Calculated properties

Q: What does GGA-PBEsol give for cubic UW3N8 (Pm-3m) (remark: doubtful: the cell and its end members may not have kept one structure)?
A: The energy of mixing from UN2 and WN2 in the Fm-3m structure is 47.72 meV/atom.